NaAg15Ga16Se24S8 in P1
functional: HSE06 hybrid DFT
volume: 24.3 Å³/atom